Simulation summary

When Ta substituting for Hf in Hf2InC MAX phase (P63/mmc) (25% Ta) is calculated with MS2, the DOS within ~0.4 eV of E_F is 0.316 states/eV per atom. We ran HSE06 on the (010) surface plane of Sc-Zr-Rh compound Sc₅ZrRh₆ (Cmmm) (13.5 Å thick film) (remark: doubtful: it includes the strain energy of another functional's geometry) and found that its γ_surf is 1.70 J/m2.